Calculated properties

Task: estimate the DFT (PBEsol) result for the SnGeSeTe(11-20) surface (R3m, no. 160) (6.3 Å film).
Answer: electron affinity (EA) 4.2 eV

Task: estimate the DFT (PBEsol) result for a neutral interstitial N atom (N<sub>i</sub>) in Au<sub>4</sub>InP<sub>10</sub> (R3m, no. 160) (30-atom cell).
Answer: density of states within about 0.4 eV of the Fermi energy 0.232 states/eV per atom

Q: What does HSE06 hybrid DFT give for Se substituting for Te in BaAg3Te3 (R-3) (1 in 12)?
A: The ΔE<sub>sub</sub> is -0.1 eV.

Task: estimate the r2SCAN+D3(BJ)-ATM result for the CaIrO<sub>4</sub>(010) surface (P2<sub>1</sub>/c, no. 14) (5.1 Å film).
Answer: calculated E<sub>g</sub> 0.4 eV

Task: estimate the r2SCAN meta-GGA result for In substituting for Ga (InGa) (next to 1 N) in Ga<sub>3</sub>N<sub>2</sub>P (P3m1, no. 156) (1 in 12).
Answer: density of states within about 0.4 eV of the Fermi energy 0.069 states/eV per atom

Task: estimate the PBEsol+DMFT result for titanium diselenide (Fd-3m, no. 227).
Answer: highest long-lived on-site d-electron moment in the paramagnetic (PM) phase 0.000 μB and largest equal-time local magnetic moment of any d shell 1.456 μB

Q: What does HSE06 hybrid DFT give for the (100) surface of Ti2Pd2In (P4/mbm) (7.4 Å film)?
A: The density of states within about 0.2 eV of the Fermi energy is 0.646 states/eV per atom.

Task: estimate the r2SCAN meta-GGA result for SrCa<sub>2</sub>Ga<sub>9</sub> (R-3m, no. 166).
Answer: density of states within about 0.4 eV of the Fermi energy 0.399 states/eV per atom and highest Gamma-point phonon wavenumber of the calculated cell 208.3 1/cm

Q: What does DFT (PBEsol) give for the TiNiP(001) surface (Pnma, no. 62) (13.7 Å film)?
A: The density of states within about 0.2 eV of the Fermi energy is 0.881 states/eV per atom.

Task: estimate the MACE-MPA-0 (machine-learned potential) result for V<sub>2</sub>Pt<sub>3</sub> (I4/mmm, no. 139).
Answer: C<sub>44</sub> 79.09 GPa, polycrystalline Poisson's ratio ν (Hill average) 0.332, aggregate compressional wave velocity V<sub>P</sub> 4.748 km/s, polycrystalline transverse sound velocity 2.382 km/s and elastic-constant Debye temperature T<sub>D</sub> 325.7 K

Q: What does DFT-LDA give for Rb<sub>2</sub>TeBr<sub>2</sub>Cl<sub>2</sub>I<sub>2</sub> (C2/m, no. 12)?
A: The elastic-constant Debye temperature T<sub>D</sub> is 151.7 K.

Q: What does DFT (PBEsol) give for Sc4Pd2NiZn (R-3m)?
A: The density of states within about 0.4 eV of the Fermi energy is 0.742 states/eV per atom.

Q: What does DFT (PBEsol) give for Cs<sub>4</sub>Li<sub>3</sub>AgTi<sub>2</sub>Te<sub>8</sub> (C2, no. 5)?
A: The average electron effective mass is 1.88 m0.

Task: estimate the r2SCAN meta-GGA result for Zn substituting for Ag (ZnAg) (next to 9 Ag and 3 Au) in AuAg<sub>5</sub> (P-62m, no. 189) (1 in 30) (remark: doubtful).
Answer: ΔE<sub>sub</sub> 0.0 eV

Q: What does SOGGA give for a neutral vacancy on the Ga sublattice (VGa) (site 4 of 7) in Ga<sub>7</sub>PAs<sub>6</sub> (Cm, no. 8) (42-atom cell, from the pure elements) (remark: doubtful: it includes the strain energy of another functional's geometry)?
A: The formation energy E<sub>f</sub> is 3.2 eV.

Task: estimate the PBEsol+DMFT result for LuCu<sub>6</sub>O<sub>8</sub> (Fm-3m, no. 225).
Answer: highest long-lived on-site d-electron moment in the paramagnetic (PM) phase 0.552 μB and largest equal-time local magnetic moment of any d shell 0.901 μB

Q: What does r2SCAN+rVV10 give for neutral antisite La on the Al sublattice (LaAl) (next to 12 Al, 1 La and 1 Rh) in LaRhAl<sub>11</sub> (P-1, no. 2) (26-atom cell, from the pure elements) (remark: doubtful: it includes the strain energy of another functional's geometry)?
A: The formation energy E<sub>f</sub> is 0.5 eV.

Task: estimate the DFT (PBEsol) result for the CoNiAs(10-10) surface (P-62m, no. 189) (5.2 Å film).
Answer: density of states within about 0.2 eV of the Fermi energy 1.027 states/eV per atom

Q: What does HSE06 hybrid DFT give for Au<sub>2</sub>Ag<sub>7</sub>PdSn<sub>2</sub> (Cm, no. 8)?
A: The atomic volume is 18 Å^3/atom.

Task: estimate the HSE06+D3(BJ) result for Se substituting for N (SeN) in AgNCO (P2<sub>1</sub>/m, no. 11) (1 in 12) (remark: doubtful: it includes the strain energy of another functional's geometry).
Answer: ΔE<sub>sub</sub> 2.9 eV

Q: What does rVV10 give for GeSeTe (Pmm2, no. 25) (remark: without LO-TO splitting)?
A: The highest-frequency Γ mode without LO–TO splitting is 267 1/cm.

Q: What does r2SCAN meta-GGA give for a neutral interstitial N atom (N<sub>i</sub>) in MgAu<sub>6</sub>Zn<sub>5</sub> (C2/m, no. 12) (24-atom cell, from the pure elements)?
A: The formation energy E<sub>f</sub> is 2.0 eV.

Q: What does r2SCAN+D3(BJ)-ATM give for La<sub>2</sub>PdO<sub>2</sub> (I4/mmm, no. 139)?
A: The ΔE<sub>f</sub> is -2.7 eV per atom.

Task: estimate the PBEsol+D3(BJ) result for the magnesium boron nitride(0001) surface (P6<sub>3</sub>/m, no. 176) (6.7 Å film) (remark: doubtful: it includes the strain energy of another functional's geometry).
Answer: surface energy γ 1.3 J m-2